triclinic Y3CuO6 in P-1, no. 2, Sc at the Y position (Sc(Y)) (6-fold site), 1 in every 9 substituted by DFT-HSE06 → computed widest gap near the Fermi level 2.836 eV, computed gap between filled and empty levels 2.306 eV
monoclinic Ru2GaB in C2/c, no. 15, Pt at the Ru position (Pt(Ru)), 1 in every 12 substituted by rev-vdW-DF2 → density of states within about 0.4 eV of the Fermi level 0.471 states/eV per atom
orthorhombic ordered Sr1.5Ca0.5ScAg4Ge3 in Fmm2, no. 42 by DFT-HSE06 (remark: doubtful: it includes the strain energy of another functional's geometry) → energy of mixing from Ca2ScAg4Ge3 and Sr2ScAg4Ge3 in the P-4m2 structure 1.994 meV/atom
tetragonal KMnCl3 in P4/mbm, no. 127, (1 0 0) surface plane, 3.4 Å thick by BEEF-vdW (remark: not the ground state) → net magnetic moment 1.0 μB per atom
rhombohedral SiTe in R-3m, no. 166 by HISS → computed band gap 0.0 eV [experiment: SiTe (amorphous): optical gap 1.24 eV (mobility edge to mobility edge transition, pump-probe reflectivity)]
tetragonal Ti4MoN4 in I4/m, no. 87 by DFT-HSE06 (remark: doubtful: it includes the strain energy of another functional's geometry) → formation energy -1.6 eV per atom
monoclinic AsSeCl in C2/m, no. 12, sheet, 1L by HSE12 → computed band gap 2.0 eV
orthorhombic IrNi5Zn6 in Cmmm, no. 65, (0 1 0) surface plane, 12.2 Å thick by DFT-r2SCAN → surface energy 1.8 J/m²
HfW2MoSi8 in Fmmm, Al substituting for Si (next to 1 Mo, 5 Si and 4 W), 1 in 16 by DFT-PBEsol → density of states within about 0.4 eV of the Fermi level 0.315 states/eV per atom
monoclinic Sr2PbSnO6 in P2_1/c, no. 14 by PBE0 → computed widest gap near the Fermi level 2.981 eV, computed gap between filled and empty levels 2.981 eV
monoclinic LaAuO3 in P2_1/m, no. 11, neutral La-on-Au antisite (La(Au)), 30-atom supercell, referenced to the pure elements by BLYP (remark: doubtful: it includes the strain energy of another functional's geometry) → formation energy -6.5 eV
tetragonal Ba2Sr4Bi3O2 in I4/mmm, no. 139, (1 0 1) surface plane, 9.9 Å thick by DFT-HSE06 (remark: doubtful: it includes the strain energy of another functional's geometry) → surface energy 0.5 J/m²
orthorhombic Sr2Au3Al in Pmm2, no. 25 by DFT-HSE06 → computed band gap 0.0 eV
anatase TiO2 in I41/amd, neutral Ti vacancy, 30-atom cell, O-rich by DFT-r2SCAN → formation energy 6.5 eV
RhSn4 in C2/m, neutral Sn vacancy, 30-atom cell by DFT-HSE06 → density of states within about 0.4 eV of the Fermi level 0.375 states/eV per atom
rhombohedral ordered Rb0.25K0.75InSbH in R3m, no. 160 by PET-OMat-S (machine-learned potential) → volume 31 Å³ per atom
monoclinic Hf2V3Mo2 in C2/m, no. 12 by r²SCAN+SOC → density of states within about 0.4 eV of the Fermi level 1.266 states/eV per atom
L21 TiCo2Al by PBEsol+DMFT → largest lasting moment of a d shell in the paramagnet 0.358 μB, largest instantaneous moment of a d shell 1.582 μB
monoclinic Ba2SnTe3 in C2/c, no. 15 by DFT-PBEsol (remark: without LO-TO splitting) → highest zone-center phonon frequency 117 cm⁻¹
hexagonal Sc3CoIn3Ge2 in P-62m, no. 189, (10-10) surface plane, 6.1 Å thick by DFT (LDA) (remark: doubtful: it includes the strain energy of another functional's geometry) → surface energy 1.2 J/m²
orthorhombic Nb2CN in Cmc2_1, no. 36 by DFT-r2SCAN → density of states within about 0.2 eV of the Fermi level 0.499 states/eV per atom
trigonal InGaAlAs3 in P3m1, no. 156 by DFT-r2SCAN → lattice constant a 4.113 Å, lattice constant c 10.09 Å
monoclinic CuAg2O in C2/m, no. 12 by DFT-HSE06 → computed band gap 0.0 eV
trigonal MoN in P31c, no. 159 by DFT (LDA) → density of states within about 0.4 eV of the Fermi level 0.403 states/eV per atom
tetragonal In3BiTe4 in I4/mmm, no. 139, (1 0 0) surface plane, 15.6 Å thick by DFT-r2SCAN → density of states within about 0.2 eV of the Fermi level 0.514 states/eV per atom
hexagonal Mg2CoSn in P6_3/mmc, no. 194, (0001) surface plane, 8.6 Å thick by SevenNet-0 (machine-learned potential) → surface energy 0.7 J/m²
monoclinic InAu2Bi in Cm, no. 8 by DFT-r2SCAN → volume 24 Å³ per atom
monoclinic HfSn3S4Se4 in Cm, no. 8, sheet, thickness of 2 layers by r²SCAN+D3(BJ) → electron affinity 5.8 eV
Nb2CrRuN2 in P4mm by MACE-MPA-0 (machine-learned potential) → volume 12 Å³ per atom
monoclinic MgCd2O3 in Cc, no. 9, (0 1 0) surface plane, 10.4 Å thick by DFT-PBEsol → ionization potential 5.7 eV
hexagonal MgAlB4 in P6/mmm, no. 191, Sn at the Al position (Sn(Al)), 1 in every 4 substituted by OFR2 (remark: doubtful) → substitution energy 3.4 eV
Mo2STe3 in C2/m, sheet, 1 layer by PET-OMAD-S (machine-learned potential) (remark: doubtful: it includes the strain energy of another functional's geometry) → formation energy -0.4 eV per atom